compound, system, theory, remark, result
gas-phase reaction Ni(CO)3(N2) → Ni(CO)3 + N2, -, PBE0-D3(BJ), -, Ni-N distance to the leaving ligand in the reactant 1.919 Å; total Wiberg-Mayer bond order to the leaving ligand 0.29; relaxed force constant of the bond that breaks 96 N/m; Bader charge on the leaving ligand in the reactant -0.10 e; electronic dissociation energy to unrelaxed fragments 65 kJ/mol
gas-phase reaction Ni(acnac)2 → Ni(acnac) + acnac, acnac: 4-methylamino-3-penten-2-onato, PBE0-D3(BJ), a ground state's spin is unsure, Ni-N distance to the leaving ligand in the reactant 1.947 Å; Ni-O distance to the leaving ligand in the reactant 1.917 Å; total Wiberg-Mayer bond order to the leaving ligand 0.67; Bader charge on the leaving ligand in the reactant -0.62 e; electronic dissociation energy to unrelaxed fragments 448 kJ/mol